Simulation summary

initially bare Ag(100), after adsorbing 12.0 Cl per nm², 1.33 nm² cell; r2SCAN+rVV10 (remark: a rebuilt layer, which a real surface needn't reach; from a provisional projection); initial-state average ICOHP of the back bonds to Ag left unbroken, for surface Ag that gains 1 added Cl neighbors: -0.60 eV; ICOHP_avg,after of retained Ag–Ag back bonds for surface Ag coordinated by 1 added Cl: -0.60 eV